First-principles data

Q: What does DFT (r2SCAN) give for diffusion of the pair of substitutional Ge and a vacancy on Si sites along the Σ5 (001) twist grain boundary in diamond-cubic Si (charge 0) (remark: not checked against measurements; a lower path may exist)?
A: The migration barrier E_m, [-130] direction is 2.42 eV.

Task: estimate the scalar-relativistic LDA result for the niobium–lanthanum neutral-atom pair in isolation (lowest state found, impact parameter b = 0, vs. E_cm) (remark: not checked against measurements).
Answer: minimum interatomic separation R_min in a collision at 1000 eV 0.707 Å and minimum interatomic separation R_min in a collision at 3000 eV 0.509 Å

Q: What does rev-vdW-DF2 on r2SCAN+rVV10 geometries give for the reaction Si-H + H2 → Si-H + H2 of one molecule with one Si-H bond in amorphous Si44N62H26 (a model of SiN:H at 20 at.% H concentration) (one representative 1.47 Å bond, attacked Si coordinated by 1 H and 3 N, leaving H by 1 Si) (remark: barely checked against measurements; the glass is a bond-switching model; other bonds change too; probably about 0.2 eV too low, to judge by coupled cluster on molecules)?
A: The energy of the transition state with respect to the separated reactants (free molecule and glass) is 2.61 eV and the activation energy relative to the molecule's lowest-energy state next to the bond is 2.63 eV.

Task: estimate the ωB97X-D3(BJ) result for the gas-phase ligand exchange MoF6 + Al(CH3)3 → Mo(CH3)F5 + Al(CH3)2F.
Answer: ΔS_r(T = 298 K, P = 1 bar) 17.3 J/(mol K) and ZPE contribution to the enthalpy of reaction 6.5 kJ/mol